{"compound": "Rh2Pd13", "space_group": "P-1", "system": "Ag substituting for Rh, 1 in 4", "method": "DFT-PBEsol", "a-axis length [Å]": 4.739, "b [Å]": 6.129, "c-axis lattice parameter [Å]": 8.208, "⟨d⟩ from the doped site to its 12 NNs [Å]": 2.751, "relative change in volume per atom [%]": 0.673}
{"compound": "Cs2WSBr5", "space_group": "I4mm", "system": "P substituting for S, 1 in 4", "method": "DFT-r2SCAN", "a-axis length [Å]": 7.564, "c-axis lattice parameter [Å]": 10.86, "mean separation between the doped site and its nearest neighbour (NN) [Å]": 2.127, "relative change in volume per atom [%]": 0.332}
{"compound": "tetragonal Ni6CoZr", "space_group": "P4/mmm, #123", "method": "DFT-PBEsol", "a-axis length [Å]": 5.093, "c-axis lattice parameter [Å]": 3.562, "ρ [g/cm^3]": 9.029, "average nearest-neighbour interatomic distance [Å]": 2.461, "average bond length from Zr to its 12 closest atoms [Å]": 2.586}
{"compound": "A15 trimolybdenum silicide", "space_group": "Pm-3n, #223", "system": "Hf_Mo, 4.17% Hf doping", "method": "DFT-r2SCAN", "a-axis length [Å]": 4.900, "⟨d⟩ from the doped site to its 14 NNs [Å]": 2.868, "relative change in volume per atom [%]": 0.942}
{"compound": "Hg4SeTe3", "space_group": "Pmn21", "method": "DFT-PBEsol", "a-axis length [Å]": 9.061, "b [Å]": 7.849, "c-axis lattice parameter [Å]": 7.432}
{"compound": "ScTi2N2", "space_group": "Immm", "method": "DFT-r2SCAN", "a-axis length [Å]": 3.119, "b [Å]": 4.130, "c-axis lattice parameter [Å]": 9.626, "ρ [g/cm^3]": 4.518, "average nearest-neighbour interatomic distance [Å]": 2.109, "minimum nearest-neighbour distance [Å]": 2.075}
{"compound": "tetragonal Pt2WMg", "space_group": "P4/mmm, #123", "system": "Cd_Mg, 1 of 8 replaced", "method": "DFT-r2SCAN", "a-axis length [Å]": 2.806, "c-axis lattice parameter [Å]": 7.901, "⟨d⟩ from the doped site to its 12 NNs [Å]": 2.844, "relative change in volume per atom [%]": 0.630}
{"compound": "orthorhombic Rh4ScLa2Ge3", "space_group": "C222, #21", "system": "As_Ge (5-fold site), 1 of 9 replaced", "method": "DFT-r2SCAN", "a-axis length [Å]": 5.911, "b [Å]": 5.911, "c-axis lattice parameter [Å]": 10.92, "⟨d⟩ from the doped site to its 5 NNs [Å]": 2.487, "relative change in volume per atom [%]": -0.156}